Computed values

| crystal | system | functional | remark | Ge-O Wiberg bond order (bond to the leaving group) | intrinsic atomic orbital charge on the central Ge [e] | intrinsic atomic orbital charge on the leaving O [e] |
|---|---|---|---|---|---|---|
| third transition state of the Ge-O cleavage reaction in the aqueous etching of GeO$_{2}$ by HF (modeled with the Ge(OH)$_{3}$-OGe(OH)$_{3}$ cluster) | 2 further explicit waters, etchant at 1 mol/L, associative path; at this point: Ge-O breaks | ωB97M-V/SMD//B3LYP-D4 | the vibrations don't confirm a saddle | 0.16 | 1.82 | -0.83 |